## Cs3Nb3MoTe8 (space group #194)
r2SCAN+rVV10 results
computed E_P at the smallest direct gap: 0.00 eV

## ZnBe4(CN2)5 (space group I-4), gap: HSE06, wavelength: 355, thickness: 500
r²SCAN results
computed E_P at the smallest direct gap: 0.02 eV